Calculations on the Mo_W defect in freestanding single-layer 2H-WS₂ at −2% biaxial strain with rev-vdW-DF2 (remark: a lower bound, as the guest's own compounds aren't counted; not checked against measurements) yield an energy of formation when neutral, tungsten-rich, taking molybdenum from its bcc crystal of -0.21 eV and an energy of formation when neutral, sulfur-rich, taking molybdenum from its bcc crystal of -2.66 eV.
Calculations on substitutional defect (CH₃)_Te in an unsupported 2H-MoTe₂ monolayer with HSE06 hybrid DFT (remark: the same atoms are lower as another defect; a lower bound, as the guest's own compounds aren't counted; not checked against measurements) yield a formation energy in the neutral charge state in the Mo-rich limit, with C referenced to graphite and H to gas-phase H₂ of 1.75 eV and a formation energy in the neutral charge state in the Te-rich limit, with C referenced to graphite and H to gas-phase H₂ of 2.25 eV.
With rev-vdW-DF2, we obtain for an in-plane P_Se–P_Se neighbour pair in unsupported monolayer 2H-WSe₂ (remark: not checked against measurements) a formation energy when neutral (from black P and solid Se) of 2.68 eV.
With rev-vdW-DF2, we obtain for Cl on N's site beside Cl on N's site in free-standing monolayer h-BN (remark: not checked against measurements) a formation energy when neutral (from Cl2 gas and N2 gas) of 7.46 eV.
Calculations on Pt-site Zr in free-standing 1T-PtSe₂ single layer with rev-vdW-DF2 (remark: not checked against measurements) yield a formation energy when neutral (from hcp Zr and fcc Pt) of -2.49 eV.
With HSE06 hybrid DFT, we obtain for F on S's site in free-standing monolayer MoS2 (2H) under 2% biaxial compression (remark: a lower bound, as the guest's own compounds aren't counted; not checked against measurements) an E^f(q = 0) at the Mo-rich limit, F chemical potential set by gaseous F₂ of -1.86 eV and an E^f(q = 0) at the S-rich limit, F chemical potential set by gaseous F₂ of -0.42 eV.
With HSE06 hybrid DFT, we obtain for Se_S point defect in unsupported puckered 2D SnS (remark: not checked against measurements) a ΔH_f for q = 0 with solid Se and α-S as reservoirs of 0.06 eV.
Calculations on the V_S–Ga_Sn defect complex in free-standing 1L 1T-SnS₂ with rev-vdW-DF2 (remark: not checked against measurements) yield a formation energy when neutral (from solid Ga, α-Sn and α-S) of 1.16 eV.
Calculations on substrate-free 1L-GaS with one adsorbed Pd atom with r2SCAN+rVV10 (remark: not checked against measurements) yield a neutral-state formation energy with face-centred cubic palladium as the reference phase of 2.14 eV.